| Formula | Symmetry | Method | Largest site-resolved magnetic moment [μB] | Magnetic polarization J [T] | Absolute spin polarisation at the Fermi level [%] |
|---|---|---|---|---|---|
| Ce₂Co₂In | P4/mbm, tetragonal | r2SCAN | 1.12 | 0.00 | 41 |